DFT results

We ran RPBE//rev-vdW-DF2 on the reaction TiCl4* → TiCl3* + Cl* on Al-terminated Al3Ti(110) precovered with 3.6 CH3CH(CH2)CH3 per nm² (1.4 nm² cell) (remark: the layer rearranges into a higher form than its reference, and a lower one may exist; getting through the layer probably has a higher barrier) and found that its energy of the transition state relative to the gas-phase reactant is 2.75 eV.